First-principles data

* dried amorphous SiO2, with strained, exposed Si and 1.4 free OH per nm², reaction O-H* + InMe3 → O-InMe2* + CH4 (first ligand exchange), 1.45 nm² supercell: r²SCAN+rVV10 (remark: one patch of a glass that a learned potential made; charges from the smooth valence density) Bader charge QB (reacting O, TS) -1.49 e, Bader charge QB (reacting H, TS) 0.52 e, Bader charge QB (reacting In, TS) 1.34 e, Bader charge QB (reacting C, TS) -0.41 e
* hydroxylated monoclinic HfO2(-111), with 2.3 terminal OH, 2.3 bridging OH and 2.3 H2O per nm², reaction O-H* + GaMe3 → O-GaMe2* + CH4 (first ligand exchange), 1.31 nm² cell: r²SCAN+rVV10 QTAIM (Bader) charge of the reacting O atom at the transition state -1.24 e, QTAIM (Bader) charge of the reacting H atom at the transition state 0.45 e, QTAIM (Bader) charge of the reacting Ga atom at the transition state 1.48 e, QTAIM (Bader) charge of the reacting C atom at the transition state -0.49 e
* otherwise H-covered 2×1 surface of diamond(001), reaction H2O(g) → OH* + H* (dissociative adsorption) at the two atoms of one dimer (bare C and bare C), 1.01 nm² surface cell: r²SCAN+rVV10 QTAIM (Bader) charge of the reacting O atom at the transition state -1.07 e, QTAIM (Bader) charge of the reacting H atom at the transition state 0.55 e
* clean (0001)-oriented α-Al2O3 slab, etch step SF6(g) → 3 F (each on 1 Al) + SF3 (near the surface, with no covalent bond to it), where the SF3 is held as a cation (SF6 breaking its S-F bond), 1.37 nm² surface cell: r²SCAN+rVV10 (remark: the saddle may be that of another motion) TS Bader partial charge on the reacting O atom -1.69 e, TS Bader partial charge on the reacting Al atom 2.60 e, TS Bader partial charge on the reacting S atom 3.32 e, TS Bader partial charge on the reacting F atom -0.83 e